Simulation summary

r2SCAN+D3(BJ) predicts that CuGa2SiO6 [P-6m2] has a calculated density of 5.227 g/cm^3, a mean nearest-neighbour distance of 1.798 angstrom, a unit-cell edge length a of 3.088 angstrom, a cell parameter along the c axis of 12.59 angstrom and an average Cu-site bond length (3 nearest neighbors) of 1.783 angstrom.

r2SCAN+rVV10 predicts that hexagonal ScSe [P6<sub>3</sub>/mmc, No. 194] has a bulk modulus B<sub>0</sub> of 90 GPa.